Computed values

Q: What does r2SCAN give for LiMgPdSn-type CoFeGeMn?
A: The absorption of a small sphere in water (400 to 700 nm) is 16 μm²/μm³ and the absorption of a small sphere in water (700 to 1350 nm) is 7.8 μm²/μm³.

Task: estimate the r2SCAN result for tetragonal Rh5Sc2Si2Sn in P4/mbm.
Answer: absorption of a small sphere in water (400 to 700 nm) 15 μm²/μm³ and absorption of a small sphere in water (700 to 1350 nm) 4.7 μm²/μm³

Task: estimate the r2SCAN result for cubic Al16Os7Sc6 in Fm-3m.
Answer: absorption of a small sphere in water (400 to 700 nm) 21 μm²/μm³ and absorption of a small sphere in water (700 to 1350 nm) 5.2 μm²/μm³

Task: estimate the r2SCAN result for LaMg4Ni2 in Cmmm.
Answer: absorption of a small sphere in water (400 to 700 nm) 17 μm²/μm³ and absorption of a small sphere in water (700 to 1350 nm) 4.4 μm²/μm³